DFT results

TiMo2 [Fmmm], (010) surface, 6.9 Å film | DFT-PBE | mean nearest-neighbour (NN) spacing 2.687 Å | film thickness (nucleus to nucleus) 4.588 Å | min. internuclear distance 2.646 Å
alpha-cristobalite SiO2 [P41212], (001) surface, 5.3 Å film | DFT-PBEsol | mean nearest-neighbour (NN) spacing 1.571 Å | film thickness (nucleus to nucleus) 3.689 Å | min. internuclear distance 1.524 Å